PET-MAD-S 1.6 (machine-learned potential) predicts that TaNbN2 (space group Imm2, #44) (ε_biax = +1.6% in the (001) plane) has a V/N of 11.1 A^3/atom.
r2SCAN+D3(BJ) gives PS2 (space group P42nm, #102) a V/N of 29.2 A^3/atom.
r2SCAN predicts that Li2HAsS4 (space group P1, #1) has a V/N of 19.7 A^3/atom.
PET-OMat-S (machine-learned potential) predicts that Ga6AlInAs7Sb (space group Cm, #8) has a V/N of 25.2 A^3/atom.